Computed values

Compound	Symmetry	Method	Remark	Highest phonon wavenumber at q = 0 (without LO–TO splitting) [cm-1]
VSi2C3	P3m1	GGA-PBEsol	without LO-TO splitting	787
Ca2CO4	Pnma, #62	GGA-PBEsol	without LO-TO splitting	1030